DFT results

a-InGaO (In:Ga = 1:1), Ga atom (bonded to 4 O and 1 H; to 5 O without the defect; 2.08 Å from the defect) at an O vacancy with one H 3.0 Å away (charge +1; as H on metal; the missing O was bonded to 2 In and 2 Ga; the metals nearest to the vacant site are In at 2.2 Å, Ga at 2.4 Å, Ga at 2.4 Å, In at 2.8 Å and Ga at 3.4 Å); HSE06 on r²SCAN geometries (remark: such values missed their lab check; a learned potential made the glass); gallium-71 quadrupolar coupling C_Q 22.4 MHz
amorphous form of Ga2O3, Ga atom (bonded to 4 O; 3.71 Å from the defect) at an O vacancy (charge +2; the missing O was bonded to 3 Ga; nearest metals Ga at 2.4 Å, Ga at 2.5 Å, Ga at 2.7 Å, Ga at 3.1 Å and Ga at 3.7 Å); HSE06 on r²SCAN geometries (remark: such values missed their lab check; a learned potential made the glass; includes a lasting rearrangement of the glass); gallium-71 quadrupolar coupling C_Q -24.5 MHz